Re cluster (n = 4) deposited on α-cristobalite SiO₂(101) with 4.9 Q³ (single) silanols per nm², lowest form found, unreacted with the surface by r²SCAN+rVV10 (remark: this method missed its lab check; may include a change of the surface itself; rests on an intact structure that is metastable against reacting with the surface) => cluster binding energy per atom vs. separated adatoms on the surface (positive = bound) 3.15 eV, single-atom removal energy, referenced to an isolated adatom on the surface 5.15 eV, excess energy per atom relative to the bulk metal 4.38 eV, per-atom atomization energy of the supported cluster, to free atoms and the bare surface 3.58 eV, fragmentation energy into adsorbed clusters of 2 and 2 atoms 5.39 eV
Mg 2-atom cluster on dimerized Si(100)-(2×1) carrying a single H on every dimer atom, lowest form found, unreacted with the surface by DFT-PBEsol (remark: the same calculation in r2SCAN+rVV10 missed its lab check; the intact adatom is only metastable) => cluster binding energy per atom vs. separated adatoms on the surface (positive = bound) 0.17 eV, single-atom removal energy, referenced to an isolated adatom on the surface 0.33 eV
Sb_3 adsorbed on pristine rutile TiO₂(110), lowest form found, unreacted with the surface by rev-vdW-DF2 (remark: the same calculation in r2SCAN+rVV10 missed its lab check; depends on the slab's thickness) => cluster binding energy per atom vs. separated adatoms on the surface (positive = bound) 0.96 eV, single-atom removal energy, referenced to an isolated adatom on the surface 1.77 eV, per-atom atomization energy of the supported cluster, to free atoms and the bare surface 2.53 eV
a 6-atom Mn cluster on hydroxylated monoclinic HfO2(-111), with 2.3 terminal OH and 2.3 bridging OH per nm², lowest form found, unreacted with the surface by r²SCAN+rVV10 (remark: this method missed its lab check; rests on an intact structure that is metastable against reacting with the surface) => cluster binding energy per atom vs. separated adatoms on the surface (positive = bound) 0.69 eV, single-atom removal energy, referenced to an isolated adatom on the surface 1.09 eV, per-atom atomization energy of the supported cluster, to free atoms and the bare surface 2.05 eV, fragmentation energy into adsorbed clusters of 4 and 2 atoms 0.76 eV, fragmentation energy into adsorbed clusters of 3 and 3 atoms 1.33 eV
Zn_6 on θ-TaN(0001) terminated by 1 ML NH at the next N sites, lowest form found, unreacted with the surface by RPBE (remark: the same calculation in r2SCAN+rVV10 missed its lab check; an idealized termination) => cluster binding energy per atom vs. separated adatoms on the surface (positive = bound) 0.07 eV, excess energy per atom relative to the bulk metal 0.67 eV, per-atom atomization energy of the supported cluster, to free atoms and the bare surface 0.07 eV
a 3-atom Co cluster on TiN(111), with a full layer of NH in the places of the next N, lowest form found, unreacted with the surface by r²SCAN+rVV10 (remark: this method missed its lab check; the intact adatom is only metastable; rests on an intact structure that is metastable against reacting with the surface; an idealized termination) => cluster binding energy per atom vs. separated adatoms on the surface (positive = bound) 0.34 eV
clean TaC(100) surface with an adsorbed Sb_2 cluster, lowest form found, unreacted with the surface by r²SCAN+rVV10 (remark: this method missed its lab check; the flat form may be barely stable, or a saddle) => cluster binding energy per atom vs. separated adatoms on the surface (positive = bound) -0.54 eV, single-atom removal energy, referenced to an isolated adatom on the surface -1.09 eV, per-atom atomization energy of the supported cluster, to free atoms and the bare surface 2.83 eV
magnesium cluster (n = 5) on a monolayer MoTe₂ support, lowest form found, unreacted with the surface by DFT-PBEsol (remark: the same calculation in r2SCAN+rVV10 missed its lab check) => cluster binding energy per atom vs. separated adatoms on the surface (positive = bound) 0.46 eV, single-atom removal energy, referenced to an isolated adatom on the surface 0.72 eV, excess energy per atom relative to the bulk metal 0.87 eV, per-atom atomization energy of the supported cluster, to free atoms and the bare surface 0.85 eV, fragmentation energy into adsorbed clusters of 3 and 2 atoms 0.82 eV
Bi_3 on bare Ge(100)-p(2×2) with tilted (buckled) dimers, lowest form found, unreacted with the surface by rev-vdW-DF2 (remark: the same calculation in r2SCAN+rVV10 missed its lab check; may include a change of the surface itself) => cluster binding energy per atom vs. separated adatoms on the surface (positive = bound) 0.46 eV, single-atom removal energy, referenced to an isolated adatom on the surface 0.26 eV, per-atom atomization energy of the supported cluster, to free atoms and the bare surface 2.92 eV